{"compound": "Sn4S2SeTe", "space_group": "R3m, #160", "method": "r²SCAN", "V/N [Å^3/atom]": 27.5}
{"compound": "CaMn2P2", "space_group": "I4/mmm, #139", "system": "ferromagnetic (001) planes stacked antiferromagnetically", "method": "GGA-PBEsol", "net magnetization [μB/atom]": 0.00}
{"compound": "Fe4Ni5", "space_group": "I4/mmm, #139", "method": "MS0", "net magnetization [μB/atom]": 1.68}
{"compound": "CuAgIrBr6", "space_group": "R3, #146", "system": "(0001) in-plane biaxial strain of -1.2%", "method": "DFT-LDA", "density of states N(E) averaged over approximately EF ± 0.2 eV [states/eV per atom]": 1.015}